Calculated properties

hybrid DFT (HSE06) gives Mn on La's site in hexagonal La2O3 (P-3m1) (charge -1, spin 5/2, about C3v symmetry, nucleus: La with 7 O at 2.37 to 2.82 Å, 3.91 Å from the atom with the most spin, mean of 6 alike) (remark: hardly checked against measurements for such a metal; the isotropic part lacks core polarization) a ¹³⁹La isotropic hyperfine coupling constant of 0.39 MHz and a b(¹³⁹La) (A∥ = a$_{iso}$ + 2b) of 0.14 MHz.